Computed values

- CoPSe (Pbca, #61): r2SCAN n(Co 3d) per atom summed over filled states 7.9, Co 3d-band center vs. VBM (occupied states) -1.82 eV, n(P 3p) per atom summed over filled states 3.4, P 3p-band center vs. VBM (occupied states) -3.86 eV, n(Se 4p) per atom summed over filled states 4.3, Se 4p-band center vs. VBM (occupied states) -4.05 eV